Computed values

Within r2SCAN, trigonal RbSbSeO₆ (space group P312, No. 149) is found to have a me* (DOS) of 0.60 m0, a conduction-band effective DOS at room temperature of 1.2e+19 cm⁻³, an energy offset of the second conduction band from the first of 2.37 eV, a mh* of 17 m0, an effective hole mass for density of states calculations of 29 m0 and an effective density of states in the valence band at room temperature of 3.9e+21 cm⁻³.
monoclinic Rb₃PuCl₇ (space group Cm, No. 8) was studied in r2SCAN+rVV10, where its me* (DOS) equals 17 m0, its conduction-band effective DOS at room temperature equals 1.7e+21 cm⁻³, its energy offset of the next same-spin conduction band equals 0.08 eV, its energy offset to the CBM of the other spin channel equals 1.06 eV, its mh* equals 3.8 m0 and its effective hole mass for density of states calculations equals 6.0 m0.
Within r2SCAN+U, double perovskite La₂NiIrO₆ is found to have a me* (DOS) of 2.8 m0, a conduction-band effective DOS at room temperature of 1.2e+20 cm⁻³, an energy offset of the next same-spin conduction band of 0.00 eV, an energy offset to the CBM of the other spin channel of 1.79 eV, a mh* of 4.2 m0 and an effective hole mass for density of states calculations of 3.6 m0.
triclinic C₁₁H₁₄N₂OS (space group P-1, No. 2) was studied in r2SCAN+rVV10, where its me* (DOS) equals 6.6 m0, its conduction-band effective DOS at room temperature equals 4.3e+20 cm⁻³, its energy offset of the second conduction band from the first equals 0.00 eV, its mh* equals 15 m0, its effective hole mass for density of states calculations equals 11 m0 and its effective density of states in the valence band at room temperature equals 8.9e+20 cm⁻³.
orthorhombic BaGa₂O₄ (space group Cmc2₁, No. 36) was studied in r2SCAN, where its me* (DOS) equals 0.38 m0, its conduction-band effective DOS at room temperature equals 5.8e+18 cm⁻³, its energy offset of the second conduction band from the first equals 1.95 eV, its mh* equals 23 m0, its effective hole mass for density of states calculations equals 22 m0 and its effective density of states in the valence band at room temperature equals 2.6e+21 cm⁻³.
Within r2SCAN, rhombohedral CaLa₂SnO₆ (space group R3, No. 146) is found to have a me* (DOS) of 0.75 m0, a conduction-band effective DOS at room temperature of 1.6e+19 cm⁻³, an energy offset of the second conduction band from the first of 0.43 eV, a mh* of 1.8 m0, an effective hole mass for density of states calculations of 3.7 m0 and an effective density of states in the valence band at room temperature of 1.8e+20 cm⁻³.
orthorhombic NaNiPaSe₃ (space group Cmcm, No. 63) was studied in r2SCAN, where its me* (DOS) equals 26 m0, its conduction-band effective DOS at room temperature equals 3.4e+21 cm⁻³, its energy offset of the second conduction band from the first equals 0.00 eV, its mh* equals 2.7 m0, its effective hole mass for density of states calculations equals 7.1 m0 and its effective density of states in the valence band at room temperature equals 4.7e+20 cm⁻³.
Bi4CoS7 (space group C2/m) was studied in r2SCAN, where its me* (DOS) equals 7.0 m0, its conduction-band effective DOS at room temperature equals 4.7e+20 cm⁻³, its energy offset of the next same-spin conduction band equals 0.23 eV, its mh* equals 0.96 m0, its effective hole mass for density of states calculations equals 1.5 m0 and its effective density of states in the valence band at room temperature equals 4.5e+19 cm⁻³.
orthorhombic RbCaZrF₇ (space group Cmcm, No. 63) was studied in r2SCAN, where its me* (DOS) equals 12 m0, its conduction-band effective DOS at room temperature equals 1e+21 cm⁻³, its energy offset of the second conduction band from the first equals 0.00 eV, its mh* equals 9.9 m0, its effective hole mass for density of states calculations equals 14 m0 and its effective density of states in the valence band at room temperature equals 1.4e+21 cm⁻³.
Within r2SCAN+U, triclinic Bi₂MnFeO₆ (space group P1, No. 1) is found to have a me* (DOS) of 4.5 m0, a conduction-band effective DOS at room temperature of 2.4e+20 cm⁻³, an energy offset of the next same-spin conduction band of 0.59 eV, a mh* of 1.7 m0, an effective hole mass for density of states calculations of 3.4 m0 and an effective density of states in the valence band at room temperature of 1.6e+20 cm⁻³.
monoclinic C₁₃H₉BrF₃N (space group P2₁/m, No. 11) was studied in r2SCAN+rVV10, where its me* (DOS) equals 3.0 m0, its conduction-band effective DOS at room temperature equals 1.3e+20 cm⁻³, its energy offset of the second conduction band from the first equals 0.15 eV, its mh* equals 4.2 m0, its effective hole mass for density of states calculations equals 5.6 m0 and its effective density of states in the valence band at room temperature equals 3.3e+20 cm⁻³.
Rb2K3InI6 (space group C2/m) was studied in r2SCAN+rVV10, where its me* (DOS) equals 1.5 m0, its conduction-band effective DOS at room temperature equals 4.7e+19 cm⁻³, its energy offset of the second conduction band from the first equals 0.35 eV, its mh* equals 2.9 m0, its effective hole mass for density of states calculations equals 4.0 m0 and its effective density of states in the valence band at room temperature equals 2e+20 cm⁻³.
Within r2SCAN, tetragonal BaSrMo₂O₈ (space group I-4m2, No. 119) is found to have a me* (DOS) of 1.2 m0, a conduction-band effective DOS at room temperature of 3.3e+19 cm⁻³, an energy offset of the second conduction band from the first of 0.54 eV, a mh* of 3.8 m0, an effective hole mass for density of states calculations of 14 m0 and an effective density of states in the valence band at room temperature of 1.3e+21 cm⁻³.
Within r2SCAN, monoclinic K₂PbHgF₈ (space group P2/m, No. 10) is found to have a me* (DOS) of 1.1 m0, a conduction-band effective DOS at room temperature of 2.8e+19 cm⁻³, an energy offset of the second conduction band from the first of 1.54 eV, a mh* of 5.4 m0, an effective hole mass for density of states calculations of 6.0 m0 and an effective density of states in the valence band at room temperature of 3.6e+20 cm⁻³.
monoclinic NpNb₂O₈ (space group C2/m, No. 12) was studied in r2SCAN, where its me* (DOS) equals 27 m0, its conduction-band effective DOS at room temperature equals 3.6e+21 cm⁻³, its energy offset of the next same-spin conduction band equals 0.21 eV, its mh* equals 44 m0, its effective hole mass for density of states calculations equals 24 m0 and its effective density of states in the valence band at room temperature equals 3e+21 cm⁻³.
Within r2SCAN, α-LiAlH₄ is found to have a me* (DOS) of 1.2 m0, a conduction-band effective DOS at room temperature of 3.3e+19 cm⁻³, an energy offset of the second conduction band from the first of 0.00 eV, a mh* of 1.1 m0, an effective hole mass for density of states calculations of 1.9 m0 and an effective density of states in the valence band at room temperature of 6.4e+19 cm⁻³.